Crystal  Case  Theory  Remark  Reaction threshold energy from thermochemistry at 0 K [eV]
dissociative electron ionisation of isolated RhCl(CO) (products: RhCl, CO⁺, 2 e⁻)  -  B2GP-PLYP-D3(BJ)//ωB97X-D3(BJ)  not checked against measurements; a ground state's spin is unsure  16.05
gas-phase dissociative ionization e⁻ + Ni(MeCp)F → NiF⁺ + MeCp + 2 e⁻  -  ωB97M-V//ωB97X-D3(BJ)  not checked against measurements  12.71
gas-phase dissociative electron attachment e⁻ + SiMe2(OSiH3) → SiMe(OSiH3)⁻ + CH3  -  PBE0-D3(BJ)//ωB97X-D3(BJ)  not checked against measurements  1.96
dissociative ionization of gas-phase CFClBr2 by electron impact to give CClBr2⁺ + F + 2e⁻  -  r²SCAN-D4//ωB97X-D3(BJ)  -  12.19
dissociative attachment of a free electron to SiF2(NiPr2) (gas phase, products SiF(NiPr2)⁻ and F)  -  r²SCAN-D4//ωB97X-D3(BJ)  not checked against measurements  4.80
gas-phase dissociative ionization e⁻ + NEt2 → NEt⁺ (rearranged) + C2H5 + 2 e⁻  parent molecule: diethylaminyl radical  B2GP-PLYP-D3(BJ)//ωB97X-D3(BJ)  not checked against measurements  9.94
dissociative ionization of gas-phase CFI2 by electron impact to give CFI⁺ + I + 2e⁻  -  r²SCAN-D4//ωB97X-D3(BJ)  not checked against measurements  10.75
the gas-phase dissociative electron attachment e⁻ + RuF2(OH) → RuF2 + OH⁻  -  r²SCAN-D4//ωB97X-D3(BJ)  not checked against measurements  1.06
the gas-phase dissociative ionization e⁻ + TaHF → TaH + F⁺ + 2 e⁻  -  ωB97M-V//ωB97X-D3(BJ)  not checked against measurements; includes a large, rough spin-orbit shift; a ground state's spin is unsure  23.69
gas-phase dissociative electron attachment e⁻ + Hf(NHMe)(OMe)3 → Hf(NHMe)(OMe)2⁻ + OCH3  -  B2GP-PLYP-D3(BJ)//ωB97X-D3(BJ)  not checked against measurements  4.89
the gas-phase ion-pair formation e⁻ + AlMe2(SMe) → AlMe(SMe)⁺ + CH3⁻ + e⁻  -  ωB97M-V//ωB97X-D3(BJ)  not checked against measurements  9.91
gas-phase dissociative electron attachment e⁻ + SnMe3(SMe) → SnMe3 + SMe⁻  -  B2GP-PLYP-D3(BJ)//ωB97X-D3(BJ)  not checked against measurements  1.37